Formula  Symmetry  Method  Remark  CBM effective mass [m_e]
MgZnMo2N4  No. 164  r2SCAN  -  0.71
SrAg2O2  No. 141  LDA+U  -  1.05
RaSnO3  Pm-3m  PBEsol  -  0.11
Cs2Rb2NaLi3S4  No. 42  r2SCAN  -  0.34
InGa4P5  No. 160  rev-vdW-DF2  -  0.08
RbCaSbBr6  No. 149  HLE17  -  2.03
Cu2Au2SnPbO4  No. 5  HISS+SOC  -  0.40
Ga2STe2  No. 9  r2SCAN  -  0.34
In5P4As  No. 119  mTASK  -  0.09
CaSb2S3O  Cm  r2SCAN  -  0.49
Hf3ZrO8  No. 1  r2SCAN  -  1.95
Pb3SnTi2O9  No. 99  mBEEF  -  0.54
Zn2STe  No. 156  SCAN  -  0.17
Lu2TiO5  C2/c  PBEsol  doubtful  3.20
Cs2SnH6  No. 164  OFR2  -  0.40
SrAl2SnO6  No. 146  mBJ  -  0.47
Cs2Cd2F4BrCl  No. 107  r2SCAN+D4  -  0.45
CsTiO6Cl  P312  TASK  -  1.07
AgIn2AlF6  Fm-3m  HLE16  -  0.71
Ba3BeN2S  P4/mmm  HISS+SOC  -  0.45
BiSbGeO5  No. 8  r2SCAN  -  0.53
BeZnTe2  Pmc21  HSE06  -  0.31
KGaTe2  I4/mcm  r2SCAN  -  0.29
CsMgAuSe2  No. 67  AM05  doubtful  0.41
Au2SiS3  No. 9  r2SCAN+rVV10  -  0.43
lithium aluminum selenide (LiAlSe2)  No. 115  rVV10  -  0.18
BiSbS2O2  Cmcm  r2SCAN  -  0.37
SrGeV2O8  C2/m  mBEEF  doubtful  3.00
Li2Ag2TiS4  C222  HSE06  doubtful  0.79
Cu2TiSe3  C2/m  r2SCAN  doubtful  1.39
RbIBr2  P63/mmc  rev-vdW-DF2  -  0.72
In4Al3P6As  No. 160  PBEsol  doubtful  0.38